Simulation summary

Q: What does r²SCAN on r²SCAN+rVV10 geometries give for a free-standing (001) film of 6 cation layers cut from antipolar orthorhombic (Pbca) HfO2 (indexed on a 10.0 × 5.2 × 5.0 Å cell, bare, doped with 2 N for O and 1 O vacancy per 52 Å² cell, dopants in the second cation layer) (remark: the same calculation in r2SCAN+rVV10 missed its lab check; includes a move of the O vacancy to the surface; includes a rearrangement of a face with the dopants in the middle)?
A: The E_seg relative to the film center (negative favors segregation) is -0.580 eV per N.